* Zn3Ag5 (Pm): SevenNet-0 (machine-learned potential) ΔH_f -0.05 eV/atom
* stephanite (Ag5SbS4): MACE-MPA-0 (machine-learned potential) ΔH_f -0.11 eV/atom
* ordered Ta0.5Nb0.5As0.5P0.5 (Cm): GGA-PBEsol (remark: doubtful: it includes the strain energy of another functional's geometry) ΔH_f -0.87 eV/atom
* rock-salt hafnium nitride: GGA-PBEsol ΔH_f -1.95 eV/atom; vs experiment: formation enthalpy -369 kJ/mol (cubic, 298 K)
* lanthanum aluminate (LaAlO3) (I4/mcm): GGA-PBEsol (remark: doubtful: it includes the strain energy of another functional's geometry) ΔH_f -3.41 eV/atom; vs experiment: La2Al2O6 (R-3c): formation enthalpy -3588 kJ/mol (298 K)
* BaErVO4 (P212121): PBE+U ΔH_f -3.07 eV/atom
* Ni3Cu3Sn2 (Pm): LDA ΔH_f -0.13 eV/atom
* P2Te (P4/nmm): SCAN (remark: doubtful: it includes the strain energy of another functional's geometry) ΔH_f 0.24 eV/atom
* Al8P2N3Sb3 (P3m1): MACE-MPA-0 (machine-learned potential) ΔH_f -0.38 eV/atom
* Rb3YF6 (I4/mmm): GGA-PBEsol ΔH_f -3.23 eV/atom
* Ru5Ni (P-6m2): MACE-MPA-0 (machine-learned potential) ΔH_f 0.06 eV/atom
* Mn2SbNbO7 (Ima2): PBE+U ΔH_f -2.27 eV/atom
* TiTaSi4 (F222): LDA (remark: doubtful: it includes the strain energy of another functional's geometry) ΔH_f -0.60 eV/atom
* SrH2GeO4 (I-42d): r²SCAN ΔH_f -2.00 eV/atom
* Pt3Si7 (Im-3m): r²SCAN (remark: doubtful: it includes the strain energy of another functional's geometry) ΔH_f -0.09 eV/atom
* ordered WSe0.5Te1.5 (P-3m1): rVV10 ΔH_f -0.07 eV/atom